At the r2SCAN+rVV10 level, InBNSb (space group P3m1) shows a computed band-gap energy of 0.00 eV.